Simulation summary

compound	space group	functional	remark	high-frequency dielectric constant ε∞	refractive index n	Δn	normal-incidence reflectivity from ε∞	optical polarizability [Å³ per formula unit]	wavenumber of the highest-lying longitudinal polar phonon [cm^-1]
Na5H7Se4O18	P-1	r2SCAN meta-GGA	has imaginary modes	2.43	1.56	0.065	0.048	30.8	3651